First-principles data

| Compound | Symmetry | System | Theory | Remark | Result |
|---|---|---|---|---|---|
| Ge on Ni's site in amorphous Ni50Zr50 | - | mean over sites | DFT (r2SCAN) | not checked against measurements; a learned potential made the glass; only 2 sites gave a value | substitution energy (against bulk Ge and bulk Ni) -0.63 eV |
| beta-Ga2O3 | C2/m | Cl on O's site next to Zn on Ga's site, charge +1, spin 1/2, on the Ga site with 4 O at a mean 1.84 Å and the O site with 3 Ga at a mean 1.91 Å, about C1 symmetry, nucleus: Ga with 6 O at 1.92 to 2.08 Å, 2.01 Å from the atom with the most spin | DD-PBE0 on HSE06 geometries | - | quadrupole coupling eQVzz/h of ⁶⁹Ga 10.6 MHz; net spin on the atom (in its Voronoi cell) -0.005 electrons |
| hydroxylated α-Al2O3(0001), with 15.3 bridging OH per nm² | - | band of the bend of OH bonded to two Al (the highest in wavenumber of 3 such; one mode per cell) at the reacting site before the step O-H* + SiPh(OMe)3 → O-SiPh(OMe)2* + MeOH, 1.4 nm² cell | DFT (PBEsol) | such values missed their lab check in r2SCAN+rVV10 | harmonic wavenumber 913 cm-1 |
| amorphous Ga-Zn mixed oxide with a molar Ga-to-Zn ratio of 2:1 | - | O atom (neighbours Ga at 1.89 Å (which has 4 O), Ga at 1.92 Å (4 O), Ga at 1.94 Å (4 O); 2.19 Å from the defect) at an O vacancy (charge +2; the missing O was bonded to 3 Ga; nearest metals Ga at 1.7 Å, Ga at 1.9 Å, Ga at 2.5 Å, Ga at 3.3 Å and Zn at 3.3 Å) | r2SCAN ΔSCF | not checked against measurements; a learned potential made the glass; includes a lasting rearrangement of the glass; without the cell's charged background, about 0.2 eV higher per unit of positive charge | core-level O 1s binding-energy shift (relative to its element's mean in the defect-free film) 0.71 eV |
| Ti₃SiC₂ | P6₃/mmc | Pt replacing C | RPBE on r2SCAN geometries | not checked against measurements | solution energy (against bulk Pt and diamond) 4.19 eV |
| amorphous In-Ga-Zn oxide (In:Ga:Zn = 3:1:1) | - | In atom (bonded to 6 O; 3.44 Å from the defect) at an O vacancy holding one H (charge -1; as H on metal; the missing O was bonded to 2 In and 2 Zn; nearest metals Zn at 1.9 Å, In at 2.2 Å, In at 2.3 Å, Zn at 2.3 Å and Zn at 3.0 Å) | HSE06 on r2SCAN geometries | such values missed their lab check, which had only other elements; a learned potential made the glass; it may ionize in a larger cell; metals trap two of the electrons, and in HSE06 such forms are almost never as stable as charge +1 | quadrupole coupling C_Q of ¹¹⁵In -267 MHz |
| Cu₂O | Pn-3m | Rh replacing Cu | DFT (r2SCAN) | the spin is unsure | unpaired electrons (charge +1) 1; unpaired electrons (charge -1) 1; local moment on the Rh atom (charge +1, in its PAW sphere) 0.59 μB; local moment on the Rh atom (charge -1, in its PAW sphere) 0.31 μB |
| AlN | P6₃mc | substitutional Y on the Al site at a pure-edge threading dislocation (b = a), Burgers vector 1/3⟨11-20⟩, line along [0001], glide plane (1-100), core structure: 4 ring, one defect per 10.0 Å of line | HSE06 on r2SCAN geometries | the same calculation in r2SCAN missed its lab check in Si; the clean core has a lower form, which was corrected for | binding energy to the dislocation (positive if they attract, Fermi level 0.5 eV above the valence band) 3.57 eV; binding energy to the dislocation (positive if they attract, Fermi level 3.72 eV above the valence band) 3.57 eV |
| bixbyite In₂O₃ | - | Be replacing In, C2-symmetry indium site, net defect charge -1, beryllium relaxes away from the substitutional position | r2SCAN + T-matrix | not checked against measurements; the defect's scattering is probably a little low; a charged defect's resonance can depend on the cell's size | lowest resonant phonon-scattering frequency (sharp or broad, from the scattering phase shifts) 4.0 THz |
| the reaction Si2H6* → 2 SiH3* on Si-terminated NbSi2(10-12) precovered with 7.8 CH3O per nm² | - | 1.53 nm² cell | harmonic transition-state theory on rev-vdW-DF2 | this method missed its lab check on clean surfaces' barriers; the surface itself rearranges; the barrier may be too low, as DFT didn't follow the whole path | log10 of the reaction probability per collision from the gas (300 °C, if the layer doesn't block it) -27.4 |
| Sn(CH₃)(OH)₂-OSn(OH)₂CH₃ cluster (model of a Sn-oxo resist) undergoing Sn-O bond cleavage by HF₂⁻ in aqueous solution | - | extra explicit waters: 3, etchant: 1 M, path: new group binds to the metal first | ωB97M-V/SMD//B3LYP-D4 | this method missed its lab check; includes the metal's uptake of water; the metal may hold too few waters; forms with a further bridge, which can be much lower, were left out | electronic energy of the reactant complex relative to the separated reactants -87.7 kJ/mol; electronic energy of the first transition state relative to the separated reactants (Sn-F forms and H transfer) -73.5 kJ/mol; electronic energy of the second transition state relative to the separated reactants (Sn-F forms) -91.5 kJ/mol; electronic energy of the third transition state relative to the separated reactants (Sn-O breaks) -112.7 kJ/mol |
| gas-phase reaction MoH2Cp2 + Si(NH2)4 → MoH(NHSi(NH2)3)Cp2 + H2 | - | second reactant: a molecular model of an amino group; surface modeled: silicon nitride | PW6B95-D3(BJ)//ωB97X-D3(BJ) | not checked against measurements | activation enthalpy at 298 K (from separated reactants, singlet path) 275.8 kJ/mol |